r²SCAN+rVV10 gives Fm-3m NaCl(110) on I-42d CuBSe2(101) an interface separation energy of 0.467 J/m2, a shortest interatomic distance across the interface of 2.28 angstrom and a potential step due to the interface dipole of -1.20 eV.

r2SCAN predicts that TaNbCH [P3m1] has a formation enthalpy of -0.57 eV per atom.